Calculated properties

r2SCAN meta-GGA predicts that SrTaN₂ (R3̄m) has a bulk modulus of 197 GPa.
r2SCAN meta-GGA predicts that In₂TeSe (R3m) has a density of 5.31 g/cm³, an energy above competing phases of 20 meV/atom and a cohesive energy of 2.96 eV/atom.
r2SCAN meta-GGA gives Bi₁₀Cu₁₁Sb₂S₂₃ (Pm) a calculated band gap of 0.00 eV.
r2SCAN meta-GGA predicts that the (211) surface of Ta6Co8Be15 (Fm-3m) (no spin) has a surface energy of 3.11 J/m2.
r2SCAN meta-GGA predicts that Cs₂Hg₃C₂₂ (C2/m) has a net magnetic moment of 0.00 μB/atom.
r²SCAN+rVV10 predicts that Ca₂InThTe₄ (I4/mmm) has a bulk modulus of 46 GPa.
HSE06 hybrid DFT gives Y₂HfO₅ (C2/c) a volume of 14.1 Å³/atom.
r²SCAN+U gives monoclinic double perovskite strontium cobalt tungstate a calculated least direct gap of 2.65 eV.
r²SCANh gives CuMg₃₁Ti₇NbN₃₂ (P1) a volume of 11.8 Å³/atom.
r2SCAN meta-GGA predicts that Zr16Te31 (P3m1) has a formation energy of -1.04 eV/atom.
RPBE gives a (110)-oriented surface of L21 MgNi₂Sn an adsorption energy of C by RPBE of 2.34 eV, an adsorption energy of CH3 by RPBE of 1.05 eV and an adsorption energy of C less that of CH3 by RPBE of 1.29 eV.
r²SCAN+rVV10 predicts that the (130) surface of Sr2BiO4 (Pbam) has a work function of 4.56 eV.